Computed values

* ordered Ga0.6Al0.4P0.4As0.6 (space group R3m, rhombohedral): DFT-PBE volume 22.5 Å³ per atom
* Co3NiSi8 (space group Pm-3m, cubic), neutral Ni-on-Si antisite, 24-atom simulation cell: rSCAN density of states within about 0.4 eV of the Fermi level 0.383 states/eV per atom
* Zr2S3Se (space group P-3m1), neutral Zr vacancy (site 2 of 3), 36-atom cell: PBE+D3(BJ) mean outward shift of the defect site's first shell of neighbours -0.249 Å, largest shift of a host atom 1.044 Å
* SnSi5C6 (space group P3m1, trigonal), Ge dopant on a Si site (site 2 of 5), sublattice concentration 1/20: DFT-PBEsol lattice constant a 3.166 Å, lattice constant c 15.61 Å, mean distance from the doped site to its 4 nearest neighbours 1.975 Å, change in volume per atom 0.568 %
* MgAlB4 (space group Immm), neutral Al vacancy, 24-atom cell: DFT (LDA) density of states within about 0.4 eV of the Fermi level 0.214 states/eV per atom
* ordered Sn0.5Ge0.25Si0.25O2 (space group C2, monoclinic), neutral Si-on-Sn antisite, 24-atom supercell, elemental reference states: LAK (remark: doubtful: it includes the strain energy of another functional's geometry) formation energy -4.09 eV
* Ba2LaTaO6 (space group Pm, monoclinic), neutral native Ta interstitial, 30-atom simulation cell: DFT (r2SCAN) largest shift of a host atom 1.152 Å
* GeSi3 (space group R3m), (11-20) surface, 5.8 Å film, hydrogen-capped: HSE06@PBE ionization energy 5.16 eV
* Sc2AlN3 (space group Immm, orthorhombic), Hg dopant on an Al site, in-plane biaxial strain of -1.5%, (001) orientation (pseudocubic {110}), 1-in-5 substitution: optB88-vdW (remark: doubtful: a missing or small moment may come from starting with too little spin, or none) net spin moment of the cell 0.000 μB, largest spin moment on one atom 0.000 μB
* CoTi(110) slab (space group Pm-3m, cubic), 16.6 Å thick layer: DFT-PBEsol work function 4.17 eV
* MgZnO2 (space group R-3m), neutral F interstitial, 28-atom cell: r2SCAN+D4 net spin moment of the cell 1 μB, largest spin moment on one atom 0.449 μB
* ordered Sc0.6Al0.3Ga0.1N (space group Amm2, orthorhombic): DFT-PBE formation energy -1.37 eV per atom
* ordered SrZr0.5Ti0.5O3 (space group P4/mmm, tetragonal): DFT-PBEsol calculated band gap 2.34 eV
* vanadium tetrafluoride (space group P21/c, monoclinic): r2SCAN+D3(BJ) formation energy -3.08 eV per atom; vs experimental value: formation enthalpy = -2.784 eV/atom (298 K)
* ScZnInO4 (space group R3m), neutral Cu interstitial, 28-atom cell: optB88-vdW (remark: doubtful) net spin moment of the cell 0.005 μB, largest spin moment on one atom 0.001 μB
* PbSnSSe(11-20) slab (space group R3m, rhombohedral), 8.5 Å thick layer: DFT (LDA) surface energy 0.39 J/m²
* Sn2PbMg3Se6 (space group C2/m, monoclinic): GLLB-SC hole mass (harmonic mean over directions) 0.300 m_e
* Al2NP(11-20) slab (space group R3m, rhombohedral), 3.4 Å thick layer: DFT (r2SCAN) calculated smallest direct gap 3.205 eV
* ordered Ta0.5Nb0.5Al3 (space group C2/m, monoclinic), neutral Al monovacancy (next to 8 Al, 3 Nb and 1 Ta), 24-atom supercell, elemental reference states: DFT-PBE (remark: doubtful: it includes the strain energy of another functional's geometry) formation energy 2.60 eV
* ScAgGe, (10-10)-cut slab, ≈8-Å-thick layer with the outermost Ag substituted by Au, indices in the ordered crystal's lattice basis: DFT (LDA) work function 4.29 eV
* tetragonal zirconium trialuminide, Ga dopant on an Al site (site 2 of 3), 16.7% Ga substitution: DFT (r2SCAN) density of states within about 0.4 eV of the Fermi level 0.248 states/eV per atom
* calcium iodide(001) slab (space group Pnnm, orthorhombic), 6.8 Å thick layer: HSE06@PBE ionization energy 6.50 eV
* In3PAsSb (space group P3m1, trigonal): DFT-PBEsol lattice constant a 4.357 Å, lattice constant c 10.71 Å
* ordered MgSn0.5Si0.5N2 (space group Pm, monoclinic): SCAN calculated band gap 0.55 eV
* ordered W0.5Mo0.5STe (space group Cm, monoclinic): r2SCAN+rVV10 (remark: doubtful: it includes the strain energy of another functional's geometry) formation energy -0.58 eV per atom
* Pt2SSe3 (space group Pm), sheet, 2 layers: optB88-vdW calculated band gap 0.55 eV
* niobium arsenide (space group I41md, tetragonal), Hf dopant on a Nb site, sublattice concentration 1/18: MACE-MPA-0 (machine-learned potential) substitution energy -0.49 eV
* BeGeAs2(11-20) slab (space group P3m1, trigonal), 5.7 Å thick layer: DFT-PBEsol surface energy 0.78 J/m²
* ordered Hf0.5Ti0.5O2(100) slab (space group I-4m2, tetragonal), 7.8 Å thick layer: PBEsol+U surface energy 0.94 J/m²
* ordered Sc0.25In0.25Al0.5N(11-20) slab (space group R-3m, rhombohedral), 4.6 Å thick layer: DFT-PBE mean distance to the nearest neighbour 2.038 Å, distance between the film's outermost nuclei 3.739 Å, shortest distance between two atoms 1.933 Å
* Hf3Ge2 (space group P4/mbm, tetragonal), neutral Hf monovacancy (6-fold site), 30-atom simulation cell: DFT-PBE density of states within about 0.4 eV of the Fermi level 0.665 states/eV per atom
* Ta2AsP (space group Imm2), (010) surface, 6.8 Å film: DFT-PBE mean distance to the nearest neighbour 2.523 Å, distance between the film's outermost nuclei 5.669 Å, shortest distance between two atoms 2.482 Å